Simulation summary

With GGA-PBE, we obtain for the (11-20) surface of Cu2CdSn (P-6m2) (6.3 Å film) a surface energy per unit area of 0.74 J/m².

Calculations on the (010) surface of marcasite CrSb2 (thickness t = 10.3 Å) with GGA-PBE (remark: not the ground state) yield a surface energy per unit area of 0.78 J/m².